When one NH3 molecule in amorphous-phase TiSi2O6 (at one cell's bottleneck, in a ring of 1 Ti, 7 Si and 8 O atoms, centred 1.71 Å from the nearest atom of the undisturbed glass, closest contact H to O 1.98 Å, at the transition state) is calculated with r2SCAN+rVV10 (remark: a learned potential made the glass; a lower path may be missing), the 7th largest harmonic wavenumber of the guest species with the host immobilized is 550 cm^-1, the 8th largest harmonic wavenumber of the guest species with the host immobilized is 340 cm^-1, the 9th largest harmonic wavenumber of the guest species with the host immobilized is 330 cm^-1, the 10th largest harmonic wavenumber of the guest species with the host immobilized is 290 cm^-1 and the 11th largest harmonic wavenumber of the guest species with the host immobilized is 180 cm^-1. When the reaction Cu(dmap)2* → Cu(CH3N(CH3)CH2C(CH3)O)(dmap)* + H* on Al-terminated θ-CuAl2(001) precovered with 16.4 H per nm² (1.83 nm² cell, dmap: 1-dimethylamino-2-propoxide) is calculated with r2SCAN+rVV10//rev-vdW-DF2 (remark: the same calculation in rev-vdW-DF2 missed its lab check on clean surfaces' barriers; the surface itself rearranges; a bond is so stretched that an adsorbate may be little more than its pieces; the layer rearranges into a higher form than its reference, and a lower one may exist; an adsorbed state may be short-lived; it may split as it lands; the saddle has no imaginary mode on a rigid slab; may include a further rebuilding of the surface), the forward activation barrier from the adsorbed reactant is 2.05 eV. When the reaction SbH* → Sb* + H* (decomposition of an adsorbed fragment; the group's H moves to a surface Ge atom that is bonded to its site) bridging neighbouring atoms of two dimers in one row (Si and Si) on otherwise clean pseudomorphic Si0.5Ge0.5(001)-2×1 on Si (−2.0% in-plane strain) (2.36 nm² cell) is calculated with RPBE//r2SCAN+rVV10 (remark: r2SCAN+rVV10 missed its lab check on barriers; one random arrangement of the alloy; the reference surface relaxed to a lower form), the forward reaction barrier, E_a,fwd is 0.65 eV and the ΔE‡_rev is 0.57 eV. We ran ωB97M-V/C-PCM//B3LYP-D4 on the aqueous-phase reaction between H2O and SiF3(OGa(OH)2(H2O)) producing SiF3(OH) and Ga(OH)3(H2O) (undissociated molecules at 1 mol/L in pure water, no explicit solvent) (remark: checked against only a few measurements) and found that its Δ_rG(25 °C) is 20.9 kJ mol⁻¹. We ran r2SCAN+rVV10 on rev-vdW-DF2 geometries on an ordered monolayer of the alkyne C14H26 (Si-H* + R-C≡CH → Si-CH=CHR*, R = dodecyl) on (110) face of Si with one Si–H bond per top-layer atom (3.19 molecules per nm², 2 per cell) (remark: not checked against measurements) and found that its ΔE_rxn per molecule (vs uncoated surface + gas, negative if favourable) is -3.05 eV. We ran DD-PBE0 on HSE06 geometries on a Mo-for-Ti substitution in rutile titanium dioxide (P42/mnm, no. 136) (charge 0, spin 1, about C2h symmetry, nucleus: Ti with 6 O at 1.89 to 2.00 Å, 2.97 Å from the atom with the most spin, mean of 2 alike) and found that its atomic spin population (Voronoi partitioning) is 0.035 electrons. We ran DFT (r2SCAN) on a Ga atom (bonded to 4 O; 3.59 Å from the defect) (the higher in coupling of 2 such) at an O vacancy holding two H (charge 0; as two H on metals; the missing O was bonded to 1 In, 1 Ga and 2 Zn; nearest metals In at 2.1 Å, Zn at 2.1 Å, Zn at 2.1 Å, Ga at 2.5 Å and Zn at 3.4 Å) in amorphous In-Ga-Zn oxide (In:Ga:Zn = 1:1:2) (remark: such values missed their lab check; a learned potential made the glass) and found that its NQCC C_Q for Ga-71 is 12.0 MHz and its asymmetry parameter η of the electric field gradient tensor is 0.47. We ran DFT (r2SCAN) on a Ga atom (bonded to 4 O; 3.87 Å from the defect) at an O vacancy holding one H (charge +1; as H on metal; the missing O was bonded to 1 In, 1 Ga and 1 Zn; nearest metals Ga at 1.8 Å, Zn at 2.3 Å, In at 2.6 Å, Ga at 3.2 Å and Zn at 3.3 Å) in amorphous In-Ga-Zn oxide (In:Ga:Zn = 1:2:1) (remark: such values missed their lab check; a learned potential made the glass) and found that its NQCC C_Q for Ga-71 is 22.0 MHz and its asymmetry parameter η of the electric field gradient tensor is 0.19.